Within GGA-PBEsol, InAuNi2 (Fm-3m) is found to have a density of states N(E) averaged over approximately EF ± 0.4 eV of 0.625 states/eV per atom. Sc3Y3AsSe5 (Cm) was studied in HSE, where its density of states N(E) averaged over approximately EF ± 0.4 eV equals 0.386 states/eV per atom. Lu6Se5 (C2/m) ((001)-plane biaxial strain: +1.6%, cell clamped out of plane) was studied in r2SCAN+D3(BJ)-ATM, where its density of states N(E) averaged over approximately EF ± 0.4 eV equals 0.542 states/eV per atom. Within GGA-PBEsol, Cu3Mn4LuO12 (Im-3) is found to have a density of states N(E) averaged over approximately EF ± 0.4 eV of 0.325 states/eV per atom, a near-EF spin polarization of 20.21 % and a largest local magnetic moment (spin contribution) of 2.313 μB. Ga6SeTe8 (P3m1) (on the lattice of Sb6SeTe8) was studied in rev-vdW-DF2, where its density of states N(E) averaged over approximately EF ± 0.4 eV equals 0.495 states/eV per atom. Within GGA-PBEsol, Pb3SnIn2Fe6 (Imm2) (remark: not the ground state) is found to have a density of states N(E) averaged over approximately EF ± 0.4 eV of 0.706 states/eV per atom, a near-EF spin polarization of -34.35 % and a largest local magnetic moment (spin contribution) of 2.043 μB. Co2Pt5Ni5 (C2/m) was studied in r2SCAN+rVV10, where its density of states N(E) averaged over approximately EF ± 0.4 eV equals 0.960 states/eV per atom, its near-EF spin polarization equals -61.94 % and its largest local magnetic moment (spin contribution) equals 2.156 μB. HfZrFe4 (P-3m1) was studied in optB88-vdW, where its density of states N(E) averaged over approximately EF ± 0.4 eV equals 0.892 states/eV per atom, its near-EF spin polarization equals -10.89 % and its largest local magnetic moment (spin contribution) equals 1.883 μB. Within r²SCAN, hexagonal VB2 (in the unit cell of MnB2) is found to have a density of states N(E) averaged over approximately EF ± 0.4 eV of 0.337 states/eV per atom. Sn3CuAgNi7 (Imm2) was studied in GGA-PBEsol, where its density of states N(E) averaged over approximately EF ± 0.4 eV equals 0.695 states/eV per atom. Within HSE12s, Co5IrSc6 (Cmmm) is found to have a density of states N(E) averaged over approximately EF ± 0.4 eV of 0.390 states/eV per atom, a near-EF spin polarization of -10.24 % and a largest local magnetic moment (spin contribution) of 1.584 μB. Ge3Sc2Se3Te3 (R3m) was studied in SCAN+rVV10, where its density of states N(E) averaged over approximately EF ± 0.4 eV equals 0.200 states/eV per atom.